First-principles data

Compound; System; Functional; Remark; Result
Cl_i in amorphous InGaZnO₄ with a low mass density of 5.53 g/cm³; site mean; HISS + transition-state theory with r²SCAN prefactors; "a learned potential made the glass; not checked against measurements; a lower hop is often missed; one hop doesn't show how mobile it is"; "log10 of the lowest-barrier hop rate per second, charge -1, Cl moving to another site, at 100 °C -1.2; log10 of the lowest-barrier hop rate per second, charge -1, Cl moving to another site, at 250 °C 3.0; log10 of the lowest-barrier hop rate per second, charge -1, Cl moving to another site, at 400 °C 5.3"
interstitial H in amorphous In-Ga-Sn oxide (In:Ga:Sn = 4:1:1); mean over sites; r²SCAN + transition-state theory; "a learned potential made the glass; not checked against measurements; in r2SCAN it would probably ionise first at most sites"; "log10 k_hop(100 °C) in s⁻¹, minimum-Ea H migration between metal cations, defect charge -1 3.0; log10 k_hop(250 °C) in s⁻¹, minimum-Ea H migration between metal cations, defect charge -1 5.9; log10 k_hop(400 °C) in s⁻¹, minimum-Ea H migration between metal cations, defect charge -1 7.5"